Relaxed structures from a DFT study of an O vacancy holding one H in amorphous In-W-Zn oxide (In:W:Zn = 3:1:2)

They can include metastable forms and reference structures, such as a clean host or a free molecule. Learned potentials proposed many of the starting structures, and made any amorphous part.

A periodic cell (HIn30O94W10Zn20, charge +1), relaxed in r2SCAN:
155
Lattice="12.5605 0 0 0 12.5605 0 0 0 12.5605" pbc="T T T"
In 4.548 11.023 0.146
W 10.726 11.9 0.058
O 11.286 7.516 0.181
O 4.658 0.924 0.515
In 1.535 4.802 0.478
Zn 2.782 8.063 0.722
O 1.005 9.261 0.732
O 6.535 11.835 0.655
O 6.457 4.416 0.83
In 10.821 4.703 0.866
O 11.973 0.323 0.952
In 8.005 2.956 1.022
O 9.509 11.706 1.295
O 3.5 4.256 1.44
Zn 5.733 7.919 1.396
W 11.839 8.677 1.41
In 3.18 2.139 1.535
O 2.086 6.548 1.491
O 4.172 9.241 1.459
O 7.482 7.011 1.66
In 1.316 11.373 1.655
O 10.131 2.886 1.849
O 0.223 4.145 2.03
O 10.122 9.042 2.039
W 5.95 0.282 2.115
O 7.584 1.185 2.06
O 2.062 0.572 2.402
Zn 11.088 1.337 2.549
O 9.987 5.728 2.454
O 12.149 10.475 2.55
O 4.701 11.517 2.5
O 12.354 7.554 2.625
O 4.986 1.779 2.79
O 5.087 6.661 2.76
In 6.535 5.174 2.856
In 3.257 5.801 3.049
In 8.93 7.543 3.086
O 7.752 3.531 3.168
O 2.275 10.468 3.313
In 10.067 10.802 3.33
O 5.909 9.222 3.461
O 2.414 2.945 3.59
W 4.018 9.783 3.564
O 12.469 2.062 3.726
In 9.704 4.085 3.7
O 10.052 0.291 3.835
W 0.642 3.745 3.786
O 6.746 12.307 3.839
O 1.493 5.441 4.077
O 3.481 8.192 4.091
In 8.169 1.326 4.33
O 8.67 9.471 4.263
In 1.798 0.918 4.446
O 4.744 4.68 4.359
O 7.492 6.404 4.382
O 11.656 4.54 4.487
Zn 5.795 7.527 4.467
Zn 7.012 10.473 4.484
In 4.449 2.684 4.569
In 12.231 6.639 4.552
In 0.537 10.294 4.7
O 10.205 7.169 4.868
O 0.674 8.326 5.107
O 4.377 10.659 5.082
O 9.456 2.743 5.243
O 11.021 10.532 5.242
O 0.374 12.301 5.205
O 6.37 2.302 5.497
O 3.56 1.149 5.611
O 1.16 3.366 5.787
Zn 11.011 12.536 5.779
Zn 8.627 6.189 5.885
In 9.939 8.938 6.105
O 8.642 0.066 6.168
Zn 4.847 5.374 6.173
Zn 4.663 12.159 6.217
O 5.33 7.276 6.351
O 6.94 10.447 6.499
O 0.235 5.913 6.645
O 1.908 10.362 6.597
O 2.892 5.408 6.73
Zn 0.818 7.99 6.942
O 8.464 7.706 7.128
In 10.06 3.095 7.206
W 1.418 4.499 7.203
O 6.267 0.349 7.27
W 6.393 2.219 7.348
O 5.822 4.162 7.311
O 9.459 5.154 7.264
O 11.431 8.145 7.428
O 10.936 1.052 7.514
Zn 3.806 7.649 7.524
W 8.102 11.573 7.531
In 6.652 8.571 7.591
O 9.546 10.567 7.556
Zn 11.116 6.217 7.678
O 12.058 3.62 7.786
O 1.439 0.453 7.924
O 8.002 2.515 7.935
O 3.772 11.966 7.946
W 1.758 11.235 8.12
Zn 0.086 1.77 8.23
O 2.415 3.155 8.162
O 2.118 7.983 8.229
Zn 3.328 1.347 8.322
O 4.841 9.019 8.533
O 5.186 2.214 8.748
O 0.143 10.726 8.728
Zn 8.636 6.159 8.921
Zn 11.66 9.132 9.042
O 7.293 10.245 9.036
O 8.356 0.038 9.078
O 1.05 5.134 9.067
O 4.268 6.378 9.218
Zn 10.071 0.956 9.306
In 5.512 4.736 9.323
In 4.941 10.903 9.382
O 10.018 2.899 9.581
O 10.598 5.96 9.6
O 7.143 7.738 9.563
O 9.856 8.929 9.748
O 2.613 10.673 9.693
In 11.739 4.098 9.934
In 2.046 6.817 9.938
O 0.442 2.384 10.119
O 7.449 5.033 10.083
O 3.101 1.398 10.328
In 2.398 3.461 10.324
O 0.276 8.216 10.366
In 4.982 7.918 10.519
W 8.267 9.118 10.45
Zn 8.473 3.413 10.594
O 5.681 12.419 10.554
O 4.651 3.745 10.947
Zn 11.49 6.922 10.973
H 0.217 12.152 11.038
In 5.101 1.732 11.12
O 10.033 0.301 11.238
In 1.486 9.764 11.221
O 5.396 9.833 11.229
In 7.634 12.473 11.243
O 2.537 5.292 11.312
O 2.944 8.216 11.323
In 1.362 0.86 11.402
O 8.465 10.612 11.464
O 7.408 2 11.603
O 8.367 7.892 11.755
O 12.164 4.989 11.876
O 5.491 6.74 12.197
O 9.035 4.435 12.298
In 7.537 6.006 12.298
O 11.427 10.301 12.285
O 2.427 11.434 12.4
O 1.868 2.596 12.49
Zn 4.638 4.944 12.559

A periodic cell (HIn30O94W10Zn20, charge +1), relaxed in HSE06:
155
Lattice="12.5605 0 0 0 12.5605 0 0 0 12.5605" pbc="T T T"
Zn 4.685 4.885 0.012
W 10.695 11.901 0.066
O 11.273 7.551 0.178
In 4.607 10.797 0.206
In 1.534 4.787 0.47
O 4.75 1.121 0.563
O 6.443 11.832 0.593
Zn 2.764 8.014 0.716
O 1.009 9.234 0.706
O 11.909 0.362 0.925
O 6.486 4.418 0.875
In 10.812 4.687 0.872
In 8.002 2.945 1.002
O 9.477 11.704 1.292
O 3.512 4.241 1.442
Zn 5.737 7.825 1.402
W 11.841 8.695 1.398
O 2.095 6.5 1.502
O 4.198 9.119 1.5
In 3.168 2.151 1.557
In 1.392 11.326 1.63
O 7.505 7.007 1.668
O 10.115 2.892 1.848
O 7.512 1.177 1.95
O 0.229 4.138 2.034
O 10.144 9.058 2.044
W 5.903 0.305 2.07
O 2.032 0.569 2.358
O 9.963 5.708 2.444
O 4.714 11.468 2.447
Zn 11.085 1.345 2.543
O 12.179 10.496 2.512
O 12.355 7.571 2.602
O 5.101 6.612 2.805
O 4.904 1.687 2.887
In 6.553 5.131 2.898
In 3.272 5.744 3.042
In 8.949 7.551 3.082
O 7.748 3.46 3.178
O 2.3 10.445 3.297
In 10.071 10.829 3.307
O 5.912 9.23 3.523
O 2.391 2.937 3.604
W 4.045 9.772 3.596
O 12.459 2.08 3.737
In 9.691 4.076 3.687
O 10.026 0.317 3.83
W 0.619 3.756 3.789
O 6.756 12.348 3.791
O 1.5 5.43 4.066
O 3.502 8.21 4.143
O 8.686 9.508 4.221
In 8.146 1.35 4.336
In 1.8 0.916 4.396
O 4.739 4.647 4.383
O 7.53 6.368 4.364
O 11.646 4.565 4.457
In 12.251 6.661 4.53
Zn 5.836 7.508 4.478
Zn 7.04 10.522 4.469
In 4.413 2.672 4.612
In 0.542 10.306 4.658
O 10.237 7.2 4.84
O 0.663 8.353 5.095
O 4.344 10.689 5.085
O 11.036 10.563 5.2
O 0.397 12.302 5.166
O 9.426 2.786 5.26
O 6.338 2.316 5.529
O 3.504 1.154 5.636
Zn 11.041 0.008 5.756
O 1.11 3.405 5.789
Zn 8.656 6.243 5.894
In 9.974 8.983 6.065
O 8.591 0.107 6.17
Zn 4.846 5.367 6.191
Zn 4.63 12.178 6.239
O 5.358 7.261 6.358
O 6.926 10.487 6.501
O 0.216 5.935 6.627
O 1.827 10.37 6.649
O 2.874 5.381 6.735
Zn 0.817 8.025 6.934
O 8.472 7.831 6.987
In 10.032 3.13 7.218
W 1.381 4.531 7.196
O 6.237 0.368 7.286
O 5.819 4.164 7.341
O 9.431 5.202 7.311
W 6.376 2.222 7.364
O 11.44 8.189 7.435
O 10.927 1.088 7.492
Zn 3.843 7.667 7.526
O 9.546 10.621 7.517
W 8.095 11.594 7.515
In 6.682 8.59 7.571
Zn 11.103 6.266 7.69
O 12.022 3.659 7.788
O 1.402 0.443 7.959
O 7.975 2.525 7.951
O 3.736 11.956 7.965
Zn 0.08 1.814 8.204
O 2.343 3.155 8.155
O 2.141 7.95 8.203
W 1.759 11.245 8.159
Zn 3.291 1.357 8.319
O 4.888 9.012 8.542
O 5.146 2.221 8.733
O 0.184 10.739 8.851
O 1.027 5.165 9.043
Zn 8.637 6.113 9.013
O 7.328 10.223 9.025
O 8.337 0.035 9.068
Zn 11.678 9.137 9.073
O 4.292 6.364 9.225
Zn 10.05 0.959 9.284
In 5.521 4.723 9.34
In 4.907 10.879 9.405
O 7.227 7.698 9.483
O 10.015 2.907 9.576
O 10.611 5.975 9.62
O 2.652 10.64 9.699
O 9.871 8.964 9.784
In 11.72 4.117 9.931
In 2.071 6.818 9.917
O 0.421 2.421 10.121
O 7.428 5 10.133
O 3.066 1.426 10.338
In 2.395 3.48 10.29
O 0.324 8.201 10.373
W 8.269 9.131 10.431
In 5.029 7.872 10.51
O 5.666 12.425 10.496
Zn 8.463 3.379 10.601
O 4.645 3.73 10.941
Zn 11.546 6.911 10.995
In 5.069 1.71 11.11
H 0.357 12.108 11.136
O 10.053 0.27 11.218
In 1.552 9.735 11.222
O 5.479 9.768 11.203
In 7.591 12.456 11.227
O 2.49 5.279 11.286
O 2.993 8.184 11.321
In 1.307 0.953 11.405
O 8.443 10.613 11.454
O 7.412 1.975 11.585
O 8.312 7.894 11.718
O 12.145 4.983 11.891
O 5.514 6.692 12.187
O 9.033 4.425 12.307
In 7.561 5.998 12.327
O 11.433 10.327 12.305
O 2.565 11.301 12.442
O 1.86 2.616 12.512

A periodic cell (HIn30O94W10Zn20, net moment 1 μB), relaxed in r2SCAN:
155
Lattice="12.5605 0 0 0 12.5605 0 0 0 12.5605" pbc="T T T"
O 11.241 7.507 0.167
W 10.476 11.839 0.153
In 1.53 4.837 0.495
O 4.753 1.103 0.555
Zn 2.78 8.08 0.646
O 0.962 9.249 0.617
O 6.455 11.797 0.615
O 6.441 4.396 0.8
In 10.804 4.639 0.85
O 11.767 0.276 0.949
In 7.955 2.909 0.961
Zn 5.746 7.846 1.308
W 11.839 8.656 1.385
O 4.246 9.181 1.393
In 3.198 2.209 1.538
O 3.518 4.321 1.482
O 2.085 6.597 1.476
In 1.337 11.339 1.528
O 9.348 11.53 1.456
O 7.494 6.975 1.625
O 10.081 2.864 1.841
O 7.528 1.146 1.986
O 0.199 4.138 2.02
W 5.871 0.277 2.072
O 10.136 8.993 2.06
O 2.038 0.574 2.255
O 9.978 5.703 2.421
Zn 11.046 1.322 2.532
O 12.163 10.452 2.485
O 4.673 11.487 2.481
O 12.383 7.543 2.598
O 5.116 6.662 2.748
In 6.506 5.133 2.83
O 4.912 1.717 2.877
O 7.697 3.478 3.119
In 3.246 5.883 3.057
In 8.937 7.513 3.066
O 2.279 10.436 3.202
In 10.084 10.762 3.355
O 5.904 9.242 3.513
W 4.031 9.777 3.531
O 2.393 2.908 3.579
O 12.454 2.033 3.681
In 9.643 4.083 3.666
O 10.046 0.281 3.844
W 0.605 3.717 3.786
O 6.713 12.317 3.817
O 1.483 5.415 4.04
O 3.463 8.173 4.01
In 1.853 0.865 4.309
In 8.131 1.319 4.286
O 7.53 6.352 4.35
O 8.674 9.444 4.275
O 4.722 4.692 4.355
Zn 5.846 7.503 4.438
O 11.621 4.512 4.468
In 12.252 6.612 4.543
Zn 7.051 10.507 4.471
In 4.403 2.708 4.605
In 0.572 10.241 4.619
O 10.24 7.162 4.852
O 0.704 8.291 5.105
O 4.262 10.646 5.078
O 0.451 12.246 5.069
O 9.356 2.782 5.207
O 11.078 10.51 5.213
O 6.321 2.256 5.506
Zn 11.121 0.039 5.637
O 3.527 1.134 5.605
O 1.116 3.37 5.755
Zn 8.675 6.161 5.86
O 8.518 0.09 6.13
In 9.981 8.938 6.095
Zn 4.787 5.358 6.181
Zn 4.671 12.17 6.158
O 5.343 7.243 6.303
O 6.933 10.454 6.474
O 2.837 5.382 6.717
O 0.2 5.893 6.657
O 1.735 10.316 6.702
Zn 0.809 7.987 6.957
O 8.503 7.703 7.06
O 10.912 1.103 7.228
In 10.068 3.053 7.164
W 1.376 4.439 7.219
O 6.215 0.314 7.329
W 6.365 2.19 7.35
O 5.754 4.11 7.291
O 9.474 5.133 7.262
Zn 3.82 7.617 7.482
O 11.448 8.185 7.482
In 6.697 8.555 7.515
O 9.559 10.589 7.5
W 8.117 11.594 7.514
Zn 11.111 6.233 7.695
O 12.089 3.546 7.817
O 7.968 2.525 7.916
O 3.757 11.95 7.894
O 1.377 0.349 8.014
O 2.428 3.136 8.145
O 2.149 7.966 8.213
W 1.874 11.187 8.217
Zn 3.277 1.337 8.336
Zn 12.462 1.562 8.384
O 4.888 8.976 8.454
O 5.182 2.192 8.787
Zn 8.625 6.153 8.923
O 7.281 10.293 8.99
O 8.412 0.059 9.064
O 1.048 5.109 9.079
Zn 11.648 9.112 9.145
O 4.279 6.329 9.157
O 0.424 10.577 9.211
In 5.502 4.671 9.311
In 5.062 10.859 9.276
Zn 10.214 0.819 9.412
O 10.012 2.816 9.542
O 7.195 7.711 9.473
H 11.679 0.206 9.64
O 10.574 5.936 9.601
O 2.899 10.599 9.697
O 9.786 9.001 9.755
In 11.704 4.06 9.915
In 2.057 6.799 9.916
O 7.438 4.995 10.06
O 0.47 2.417 10.17
O 3.068 1.396 10.331
In 2.384 3.484 10.334
In 5.025 7.845 10.435
O 0.299 8.087 10.38
Zn 8.455 3.344 10.519
W 8.193 9.136 10.477
O 5.562 12.303 10.648
O 4.602 3.742 10.936
Zn 11.528 6.823 11.001
In 5.058 1.715 11.093
In 1.512 9.751 11.094
O 5.746 9.651 11.151
In 7.574 12.484 11.204
O 2.54 5.329 11.329
O 3.019 8.233 11.266
O 9.702 0.419 11.535
In 1.31 0.913 11.476
O 7.282 2.02 11.512
O 8.46 10.63 11.494
O 8.333 7.871 11.731
O 12.144 4.969 11.867
O 5.507 6.686 12.139
O 11.315 10.351 12.215
O 9.027 4.37 12.255
In 7.547 5.95 12.264
O 2.56 11.291 12.34
O 1.906 2.704 12.5
Zn 4.612 4.935 12.538
In 4.659 10.825 12.533

A periodic cell (HIn30O94W10Zn20, net moment 1 μB), relaxed in HSE06:
155
Lattice="12.5605 0 0 0 12.5605 0 0 0 12.5605" pbc="T T T"
In 4.616 10.758 0.108
O 11.233 7.529 0.168
W 10.484 11.839 0.161
In 1.526 4.804 0.476
O 4.754 1.135 0.551
O 0.953 9.224 0.615
O 6.412 11.819 0.56
Zn 2.742 8.042 0.66
O 6.462 4.423 0.82
O 11.754 0.295 0.937
In 7.953 2.927 0.949
In 10.796 4.643 0.855
Zn 5.735 7.806 1.344
W 11.836 8.659 1.384
O 4.216 9.112 1.45
In 3.175 2.178 1.533
O 3.531 4.274 1.457
O 2.099 6.529 1.48
In 1.353 11.319 1.541
O 9.356 11.531 1.453
O 7.501 6.985 1.64
O 10.081 2.873 1.834
O 7.499 1.154 1.921
W 5.878 0.287 2.04
O 0.209 4.126 2.022
O 10.149 8.996 2.075
O 2.026 0.556 2.265
O 9.96 5.691 2.421
O 4.702 11.456 2.429
Zn 11.05 1.333 2.533
O 12.174 10.454 2.473
O 12.378 7.54 2.581
In 6.535 5.135 2.846
O 5.106 6.625 2.783
O 4.888 1.668 2.876
In 3.262 5.781 3.032
O 7.701 3.462 3.111
In 8.946 7.518 3.073
O 2.292 10.415 3.201
In 10.081 10.77 3.353
O 5.901 9.236 3.53
O 2.383 2.906 3.574
W 4.036 9.765 3.551
O 12.457 2.044 3.698
In 9.644 4.067 3.65
O 10.035 0.289 3.839
W 0.599 3.725 3.781
O 6.741 12.328 3.767
O 1.491 5.402 4.032
O 3.486 8.196 4.081
In 1.843 0.874 4.307
In 8.133 1.317 4.308
O 7.54 6.349 4.345
O 8.68 9.463 4.263
O 11.622 4.524 4.438
O 4.718 4.656 4.364
In 12.262 6.621 4.53
Zn 5.843 7.496 4.456
Zn 7.048 10.515 4.472
In 4.403 2.679 4.588
In 0.568 10.244 4.606
O 10.254 7.175 4.84
O 0.699 8.303 5.086
O 4.269 10.681 5.057
O 0.462 12.239 5.06
O 9.34 2.802 5.21
O 11.081 10.513 5.193
O 6.309 2.272 5.514
Zn 11.134 0.046 5.635
O 3.507 1.137 5.592
O 1.095 3.391 5.752
Zn 8.679 6.196 5.871
O 8.5 0.087 6.129
In 9.993 8.949 6.08
Zn 4.793 5.349 6.183
Zn 4.642 12.18 6.187
O 5.362 7.235 6.327
O 6.915 10.466 6.491
O 0.2 5.896 6.629
O 2.834 5.349 6.729
O 1.704 10.324 6.738
Zn 0.822 7.982 6.936
O 8.501 7.758 7.02
O 10.901 1.125 7.222
In 10.053 3.068 7.168
W 1.363 4.449 7.214
O 6.211 0.338 7.316
W 6.355 2.2 7.349
O 5.785 4.136 7.31
O 9.466 5.149 7.273
Zn 3.851 7.637 7.509
O 11.46 8.194 7.465
In 6.707 8.569 7.533
O 9.543 10.602 7.472
W 8.107 11.594 7.505
Zn 11.12 6.243 7.69
O 12.068 3.565 7.81
O 7.948 2.523 7.925
O 3.736 11.937 7.919
O 1.367 0.349 8.024
O 2.376 3.132 8.147
O 2.158 7.939 8.199
W 1.866 11.2 8.233
Zn 3.267 1.34 8.352
Zn 12.468 1.597 8.365
O 4.914 8.988 8.485
O 5.14 2.211 8.736
O 8.422 0.044 9.041
O 1.025 5.136 9.046
Zn 8.644 6.108 8.957
O 7.314 10.262 9.005
Zn 11.698 9.108 9.127
O 4.301 6.343 9.189
O 0.437 10.597 9.242
In 5.517 4.692 9.313
In 5.028 10.854 9.343
Zn 10.212 0.831 9.373
O 10.013 2.836 9.54
O 7.222 7.716 9.472
O 10.594 5.941 9.602
H 11.707 0.262 9.656
O 2.881 10.595 9.71
O 9.84 9.002 9.761
In 11.701 4.075 9.906
In 2.067 6.789 9.903
O 7.434 4.995 10.08
O 0.47 2.459 10.174
O 3.057 1.406 10.349
In 2.391 3.475 10.317
O 0.324 8.081 10.378
W 8.247 9.129 10.442
Zn 8.456 3.343 10.534
In 5.026 7.858 10.464
O 5.654 12.404 10.493
O 4.619 3.735 10.915
Zn 11.552 6.824 11.009
In 5.062 1.712 11.091
In 1.535 9.727 11.103
O 5.608 9.709 11.174
In 7.581 12.481 11.192
O 2.508 5.296 11.3
O 3.007 8.191 11.279
O 9.706 0.373 11.522
In 1.264 0.949 11.459
O 7.304 2.023 11.53
O 8.428 10.605 11.476
O 8.34 7.872 11.703
O 12.129 4.964 11.88
O 5.52 6.687 12.146
O 11.316 10.356 12.241
O 9.023 4.392 12.27
In 7.56 5.975 12.283
O 2.565 11.233 12.379
O 1.886 2.691 12.512
Zn 4.649 4.903 12.535

A periodic cell (HIn30O94W10Zn20, charge -1), relaxed in r2SCAN:
155
Lattice="12.5605 0 0 0 12.5605 0 0 0 12.5605" pbc="T T T"
O 11.25 7.51 0.172
W 10.32 11.785 0.188
In 1.546 4.865 0.496
O 4.791 1.154 0.574
Zn 2.797 8.145 0.628
O 0.966 9.241 0.557
O 6.499 11.835 0.6
O 6.466 4.373 0.824
In 10.815 4.643 0.859
O 11.528 0.27 1.01
In 7.964 2.885 0.967
Zn 5.786 7.786 1.281
In 1.393 11.405 1.34
O 2.136 6.626 1.446
W 11.859 8.687 1.363
O 4.341 9.111 1.413
In 3.193 2.227 1.524
O 3.54 4.335 1.503
O 9.209 11.464 1.511
O 7.524 6.953 1.615
O 10.069 2.892 1.87
O 7.539 1.147 2.008
O 0.201 4.174 2.023
W 5.865 0.289 2.069
O 10.158 8.987 2.083
O 2.087 0.575 2.252
O 9.983 5.714 2.422
O 12.199 10.478 2.452
O 4.721 11.469 2.452
Zn 11.005 1.339 2.574
O 12.425 7.579 2.582
O 5.151 6.658 2.768
O 4.904 1.712 2.897
In 6.515 5.12 2.852
O 2.307 10.401 3.048
O 7.691 3.466 3.149
In 3.258 5.924 3.058
In 8.951 7.525 3.069
In 10.099 10.768 3.351
W 4.029 9.761 3.489
O 2.388 2.933 3.573
O 5.911 9.25 3.569
O 12.457 2.052 3.668
In 9.633 4.108 3.681
W 0.605 3.738 3.792
O 6.691 12.341 3.841
O 10.026 0.283 3.881
O 1.493 5.438 4.028
O 3.462 8.164 4.007
In 1.851 0.88 4.282
In 8.119 1.334 4.301
O 8.683 9.46 4.283
O 4.728 4.718 4.386
O 7.555 6.349 4.354
O 11.618 4.532 4.463
In 12.269 6.636 4.523
Zn 5.874 7.508 4.458
In 0.594 10.247 4.497
Zn 7.062 10.529 4.478
In 4.387 2.74 4.601
O 10.257 7.171 4.849
O 4.199 10.681 5.021
O 0.472 12.234 5.032
O 0.704 8.322 5.094
O 9.335 2.81 5.223
O 11.11 10.514 5.194
O 6.288 2.236 5.534
Zn 11.156 0.032 5.635
O 3.504 1.176 5.59
O 1.1 3.401 5.756
Zn 8.699 6.178 5.872
In 10.009 8.958 6.085
Zn 4.645 12.209 6.078
O 8.463 0.127 6.155
Zn 4.774 5.369 6.221
O 5.367 7.253 6.328
O 6.918 10.465 6.483
O 0.188 5.915 6.634
O 2.826 5.384 6.734
O 1.725 10.32 6.657
O 8.523 7.743 7.024
Zn 0.799 8.039 6.952
O 10.917 1.116 7.191
In 10.055 3.051 7.176
W 1.352 4.463 7.237
O 5.71 4.082 7.32
O 9.464 5.147 7.292
O 6.173 0.287 7.378
W 6.335 2.173 7.372
Zn 3.846 7.647 7.488
O 11.451 8.202 7.5
In 6.736 8.571 7.541
O 9.56 10.611 7.484
W 8.112 11.601 7.529
Zn 11.117 6.248 7.703
O 12.069 3.56 7.824
O 3.708 12.005 7.805
O 7.938 2.524 7.927
O 1.339 0.369 7.97
O 2.394 3.16 8.179
O 2.165 7.966 8.186
W 1.814 11.195 8.17
Zn 3.205 1.35 8.347
Zn 12.418 1.553 8.409
O 4.922 8.986 8.51
O 5.161 2.167 8.82
Zn 8.631 6.141 8.968
O 7.251 10.341 8.996
O 8.404 0.077 9.074
O 0.993 5.16 9.059
O 4.306 6.324 9.141
O 0.378 10.582 9.145
In 5.052 10.963 9.081
Zn 11.588 9.124 9.183
In 5.472 4.63 9.349
Zn 10.194 0.835 9.503
O 9.991 2.824 9.543
O 7.25 7.685 9.466
H 11.633 0.176 9.6
O 10.58 5.96 9.616
O 2.898 10.601 9.588
O 9.727 9.075 9.763
In 11.69 4.07 9.923
In 2.081 6.802 9.895
O 7.42 4.97 10.077
O 0.422 2.409 10.196
O 3.018 1.356 10.347
In 2.347 3.424 10.39
In 5.08 7.818 10.428
O 0.331 8.12 10.368
Zn 8.415 3.304 10.515
W 8.15 9.118 10.574
O 5.519 12.171 10.672
O 4.583 3.695 10.969
Zn 11.573 6.84 11.006
In 5.004 1.638 11.083
In 1.598 9.771 11.061
O 3.094 8.222 11.229
In 7.552 12.463 11.169
O 2.519 5.316 11.293
O 6.09 9.435 11.286
O 7.227 1.995 11.481
O 9.635 0.434 11.552
In 1.181 0.849 11.562
O 8.514 10.639 11.558
O 8.451 7.8 11.732
O 12.144 4.985 11.87
O 5.537 6.619 12.12
O 9.041 4.325 12.251
In 7.575 5.908 12.265
O 11.245 10.325 12.31
O 2.834 11.027 12.345
O 1.884 2.744 12.51
In 4.856 10.687 12.493
Zn 4.644 4.887 12.556

A periodic cell (HIn30O94W10Zn20, charge -1), relaxed in HSE06:
155
Lattice="12.5605 0 0 0 12.5605 0 0 0 12.5605" pbc="T T T"
Zn 4.678 4.863 0.009
O 11.248 7.541 0.171
W 10.322 11.791 0.186
In 1.549 4.849 0.487
O 4.786 1.163 0.579
Zn 2.796 8.136 0.638
O 0.961 9.238 0.552
O 6.475 11.839 0.591
O 6.484 4.394 0.856
In 10.81 4.638 0.865
O 11.508 0.287 0.996
In 7.961 2.901 0.973
Zn 5.783 7.768 1.315
In 1.418 11.399 1.33
O 2.161 6.592 1.438
W 11.862 8.695 1.363
O 4.347 9.102 1.424
In 3.181 2.21 1.524
O 3.544 4.307 1.493
O 9.214 11.461 1.496
O 7.536 6.967 1.631
O 10.071 2.899 1.867
O 7.519 1.159 1.969
O 0.219 4.165 2.028
W 5.868 0.296 2.061
O 10.176 8.993 2.093
O 2.078 0.57 2.254
O 9.974 5.704 2.418
O 12.21 10.485 2.435
O 4.746 11.469 2.456
Zn 11.013 1.348 2.574
O 12.428 7.586 2.568
O 5.15 6.629 2.791
O 4.896 1.694 2.892
In 6.537 5.117 2.88
In 3.271 5.868 3.038
O 2.32 10.403 3.038
In 8.968 7.527 3.071
O 7.704 3.459 3.153
In 10.093 10.778 3.341
W 4.032 9.764 3.495
O 2.381 2.928 3.581
O 5.904 9.251 3.58
O 12.462 2.066 3.683
In 9.645 4.1 3.669
W 0.607 3.745 3.791
O 6.724 12.359 3.809
O 10.022 0.289 3.872
O 1.505 5.432 4.019
O 3.469 8.184 4.005
In 1.848 0.879 4.274
In 8.129 1.341 4.308
O 7.572 6.347 4.347
O 8.69 9.476 4.261
O 11.628 4.546 4.436
O 4.727 4.684 4.388
In 12.29 6.649 4.519
Zn 5.88 7.505 4.462
In 0.585 10.253 4.467
Zn 7.063 10.537 4.469
In 4.388 2.712 4.591
O 10.279 7.188 4.835
O 4.189 10.682 5.016
O 0.488 12.225 5.026
O 0.699 8.345 5.086
O 9.337 2.829 5.223
O 11.11 10.519 5.17
O 6.279 2.259 5.545
Zn 11.167 0.037 5.632
O 3.493 1.162 5.574
O 1.081 3.427 5.756
Zn 8.715 6.212 5.878
O 8.451 0.129 6.149
In 10.021 8.974 6.067
Zn 4.609 12.194 6.119
Zn 4.78 5.351 6.217
O 5.371 7.235 6.327
O 6.901 10.479 6.484
O 0.186 5.918 6.615
O 2.821 5.354 6.748
O 1.715 10.332 6.708
Zn 0.796 8.051 6.946
O 8.514 7.802 6.963
O 10.908 1.131 7.189
In 10.055 3.066 7.173
W 1.341 4.47 7.24
O 5.717 4.086 7.342
O 9.461 5.164 7.301
O 6.174 0.312 7.358
W 6.334 2.18 7.372
Zn 3.858 7.641 7.496
O 11.448 8.218 7.498
In 6.735 8.573 7.528
O 9.536 10.63 7.458
W 8.092 11.607 7.508
Zn 11.129 6.256 7.712
O 12.056 3.562 7.825
O 7.932 2.525 7.915
O 3.722 11.98 7.864
O 1.355 0.362 7.997
O 2.353 3.161 8.191
O 2.166 7.931 8.174
W 1.834 11.199 8.205
Zn 3.212 1.352 8.379
Zn 12.429 1.563 8.405
O 4.935 8.97 8.5
O 5.157 2.17 8.809
O 0.956 5.186 9.027
Zn 8.639 6.103 9
O 7.262 10.322 8.985
O 8.383 0.065 9.055
O 4.316 6.312 9.161
Zn 11.608 9.128 9.186
O 0.41 10.592 9.189
In 5.048 10.903 9.165
In 5.478 4.628 9.358
O 7.262 7.685 9.435
Zn 10.175 0.838 9.454
O 9.986 2.837 9.543
H 11.644 0.21 9.599
O 10.59 5.954 9.625
O 2.908 10.565 9.611
O 9.732 9.077 9.773
In 11.688 4.068 9.92
In 2.078 6.788 9.881
O 7.409 4.967 10.098
O 0.418 2.424 10.214
O 3.02 1.366 10.369
In 2.342 3.405 10.397
In 5.075 7.797 10.436
O 0.34 8.11 10.367
Zn 8.418 3.31 10.536
W 8.146 9.132 10.528
O 5.539 12.211 10.65
O 4.592 3.693 10.97
Zn 11.594 6.826 11.02
In 5.005 1.642 11.093
In 1.614 9.736 11.067
O 3.084 8.179 11.231
O 6.004 9.483 11.205
In 7.55 12.474 11.162
O 2.469 5.287 11.261
O 9.633 0.398 11.532
O 7.236 1.996 11.495
O 8.464 10.63 11.534
In 1.158 0.862 11.576
O 8.376 7.831 11.71
O 12.127 4.974 11.886
O 5.544 6.62 12.133
O 9.03 4.344 12.274
In 7.579 5.929 12.293
O 11.24 10.339 12.316
O 2.844 10.98 12.357
O 1.881 2.741 12.522
In 4.855 10.669 12.526
